First-principles data

| Compound | Space group | Case | Theory | Remark | Result |
|---|---|---|---|---|---|
| cubic diamond (C) | - | Y_C, charge 0, spin 1/2, about Cs symmetry, nucleus: C with 4 C at 1.51 to 1.56 Å, 2.2 Å from the atom with the most spin, mean of 2 alike | r2SCAN on HSE06 geometries | in a test radical the isotropic part was over 25% off the all-electron value | isotropic ¹³C hyperfine coupling a 27.0 MHz; axial ¹³C hyperfine coupling b (A∥ = a + 2b) 2.71 MHz |
| 4H-SiC | No. 186 | Mg_Si-B_C associate, 4H polytype, charge 0, spin 1/2, on the hexagonal site of Si and the quasi-cubic site of C, about C1 symmetry, nucleus: C with 4 Si at 1.88 to 1.89 Å, 2.9 Å from the atom with the most spin | HSE06 | this charge is never the stable one | isotropic ¹³C hyperfine coupling a 11.9 MHz; axial ¹³C hyperfine coupling b (A∥ = a + 2b) 6.50 MHz; net spin on the atom (in its Voronoi cell) 0.058 electrons; net s spin on the atom (in its PAW sphere) 0.003 electrons; net p spin on the atom (in its PAW sphere) 0.035 electrons |